First-principles data

crystal  system  theory  remark  electric quadrupole interaction constant C_Q(⁶⁷Zn) [MHz]
amorphous InGaZnO$_{4}$ quenched at 270 K/ps  Zn atom (bonded to 4 O at 1.86 to 2.09 Å), pristine, quenched model 7  LAK on r2SCAN geometries  such values missed their lab check; a learned potential made the glass  -26.0